First-principles data

Crystal  Case  Theory  Remark  Result
amorphous indium zinc oxide with an atomic In:Zn ratio of 2:1  In atom (bonded to 6 O at 2.08 to 2.40 Å), defect-free quenched configuration #3  LAK on r²SCAN geometries  such values missed their lab check, which had only other elements; a learned potential made the glass  ¹¹⁵In quadrupolar coupling constant C_Q -138 MHz
amorphous indium gallium oxide with an atomic In:Ga ratio of 1:2  In atom (with a share of the trapped electrons; neighbours O at 2.13, 2.14, 2.22 and 2.25 Å; H at 2.33 Å; nearest metal Ga at 2.62 Å; 1.63 Å from the defect) at an O vacancy holding one H (charge -1; as H on metal; the missing O was bonded to 2 In and 1 Ga; nearest metals In at 1.6 Å, Ga at 1.8 Å, In at 2.5 Å, Ga at 3.1 Å and Ga at 3.3 Å)  LAK on r²SCAN geometries  such values missed their lab check, which had only other elements; a learned potential made the glass; metals trap two of the electrons, and in HSE06 such forms are almost never as stable as charge +1  ¹¹⁵In quadrupolar coupling constant C_Q -225 MHz; asymmetry ηQ of the quadrupole coupling tensor 0.34
amorphous In-Zn oxide (In:Zn = 5:1)  In atom (bonded to 5 O; 2.69 Å from the defect) at interstitial H (charge +1; as a hydroxyl; nearest metals Zn at 2.3 Å, Zn at 2.3 Å, In at 2.5 Å, In at 2.6 Å and In at 2.7 Å)  HSE06 on r²SCAN geometries  such values missed their lab check, which had only other elements; a learned potential made the glass  ¹¹⁵In quadrupolar coupling constant C_Q -170 MHz
amorphous indium zinc oxide with an atomic In:Zn ratio of 1:1  In atom (bonded to 5 O at 2.02 to 2.29 Å), defect-free quenched configuration #5  LAK on r²SCAN geometries  such values missed their lab check, which had only other elements; a learned potential made the glass  ¹¹⁵In quadrupolar coupling constant C_Q -294 MHz
amorphous In-Ga-Zn oxide (In:Ga:Zn = 3:2:1)  In atom (bonded to 6 O; 3.96 Å from the defect) at interstitial H (charge -1; as a hydroxyl; nearest metals Ga at 2.3 Å, In at 2.3 Å, In at 2.6 Å, In at 2.9 Å and Ga at 2.9 Å)  DFT (r2SCAN)  such values missed their lab check, which had only other elements; a learned potential made the glass; it may ionize in a larger cell; metals trap two of the electrons, and in HSE06 such forms are almost never as stable as charge +1  ¹¹⁵In quadrupolar coupling constant C_Q 215 MHz; asymmetry ηQ of the quadrupole coupling tensor 0.67
amorphous In-Zn oxide (In:Zn = 1:3)  In atom (bonded to 5 O; 3.67 Å from the defect) at an O vacancy holding one H (charge -1; as H on metal; the missing O was bonded to 3 In and 1 Zn; nearest metals Zn at 1.8 Å, In at 1.9 Å, Zn at 2.0 Å, In at 2.8 Å and In at 3.7 Å)  DFT (r2SCAN)  such values missed their lab check, which had only other elements; a learned potential made the glass; it may ionize in a larger cell; metals trap two of the electrons, and in HSE06 such forms are almost never as stable as charge +1; includes a lasting rearrangement of the glass  ¹¹⁵In quadrupolar coupling constant C_Q 194 MHz; asymmetry ηQ of the quadrupole coupling tensor 0.41
InGaZnO4 in the amorphous state  In atom (bonded to 6 O; 3.10 Å from the defect) at an O vacancy (charge +2; the missing O was bonded to 2 Ga and 1 Zn; nearest metals Zn at 2.1 Å, Ga at 2.4 Å, Zn at 2.9 Å, Ga at 2.9 Å and In at 3.1 Å)  HSE06 on r²SCAN geometries  such values missed their lab check, which had only other elements; a learned potential made the glass  ¹¹⁵In quadrupolar coupling constant C_Q 163 MHz
amorphous indium gallium oxide with an atomic In:Ga ratio of 1:1  In atom (bonded to 5 O; 3.34 Å from the defect) at an O vacancy holding two H (charge 0; as two H on metals; the missing O was bonded to 2 In and 1 Ga; nearest metals Ga at 1.7 Å, In at 2.2 Å, In at 2.2 Å, In at 3.6 Å and Ga at 3.7 Å)  DFT (r2SCAN)  such values missed their lab check, which had only other elements; a learned potential made the glass  ¹¹⁵In quadrupolar coupling constant C_Q 157 MHz; asymmetry ηQ of the quadrupole coupling tensor 0.75